Simulation summary

Al3 Sc1, densely packed step exposing a triangular microfacet (step B) on the (111) facet, L12 structure, unreconstructed, one layer high, from the vicinal (332) surface with terraces 13.3 Å wide, second lowest-energy edge termination in PBEsol at midway chemical potentials, whose least coordinated atom is Sc with 7 neighbours, with 0.33 more Sc atoms per period than the crystal and its terraces would have, for the Sc atom with 7 neighbours within 3.46 Å; DFT-PBEsol; outward displacement from the bulk position normal to the vicinal surface: 0.00 angstrom; mean signed deviation of bond lengths from their bulk values: -0.6 %; centroid of the occupied d-projected DOS with respect to EF: -1.23 eV
fluorite-type PtAl2 (Fm-3m, #225), (110) top surface, current along [1-10], single crystal with fully diffuse surfaces; r2SCAN + a Boltzmann size-effect model (remark: not checked against measurements; its bulk resistivity comes from a calculation that missed its lab check); ρ(295 K) of a square wire, w = h = 5 nm: 23.7 μΩ cm; ρ(295 K) of a square wire, w = h = 10 nm: 15.0 μΩ cm; ρ(295 K) of a square wire, w = h = 20 nm: 10.7 μΩ cm
elementary step MoO2Cl* + * → MoOCl* + O* on Mo(111); rev-vdW-DF2 (remark: this method missed its lab check); ETS − EIS, with the adsorbed reactant as initial state: 0.93 eV
C2H2* dissociation to 2 CH* on Ru(0001); harmonic transition-state theory on r2SCAN+rVV10//rev-vdW-DF2 (remark: the same calculation in rev-vdW-DF2 missed its lab check on barriers); base-10 logarithm of the forward reaction rate constant in s⁻¹ at 200 °C: 4.5; base-10 logarithm of the forward reaction rate constant in s⁻¹ at 300 °C: 6.0; base-10 logarithm of the forward reaction rate constant in s⁻¹ at 400 °C: 7.0; 300 °C reverse rate constant per site at unit coverages, log10(k/s⁻¹): 1.0; log10 of the reaction probability per gas-surface collision at 300 °C: 0.0
polar orthorhombic (Pca21) ZrO2 with La on 6.25% of the cation sites and W on 3.12% of the cation sites, stress-free, one quasi-random Zr29La2WO64 cell, single domain, axis 1 the long one and 3 along the polarization as counted from fluorite; DFT-HSE06 (remark: not checked against measurements); elastic stiffness coefficient c11 (Voigt notation): 266 GPa; elastic stiffness coefficient c22 (Voigt notation): 360 GPa; elastic stiffness coefficient c33 (Voigt notation): 365 GPa; elastic stiffness coefficient c23 (Voigt notation): 122 GPa; elastic stiffness coefficient c13 (Voigt notation): 82 GPa; elastic stiffness coefficient c12 (Voigt notation): 101 GPa
the gas-phase reaction SiMe(OMe)3 + HF → SiF(OMe)3 + CH4; r2SCAN-D4//PBE0-D3(BJ); ΔH_rxn at 298 K: -155.5 kJ mol⁻¹
MFM capacitor of tetragonal (P4mm) PbTiO3 (001) with its Ru-terminated RuAl(001) top and bottom electrodes shorted, 17 cation planes thick, ending in PbO, CsCl-type RuAl strained to fit the film, abrupt single-domain model; LDA on r2SCAN+rVV10 geometries (remark: the same calculation in HSE06 missed its lab check; the electrode is strained by up to 8.0%; a band edge may be pinned at the Fermi level); EC − EF at the interface that the polarisation points away from: 0.28 eV; EC − EF at the interface that the polarisation points towards: 0.39 eV; EF − EV at the interface that the polarisation points away from: 1.38 eV; Schottky barrier for holes ΦBp (P toward the contact): 1.27 eV
Ru4 adsorbed on single-layer 1T-SnS2, lowest form found, unreacted with the surface; r2SCAN+rVV10 (remark: this method missed its lab check; rests on an intact structure that is metastable against reacting with the surface; the flat form isn't level); energy gain per atom on clustering of isolated adatoms (positive if clustering is favourable): 0.30 eV; energy per atom relative to the bulk metal: 1.57 eV; binding energy per atom relative to free atoms (positive = bound): 5.10 eV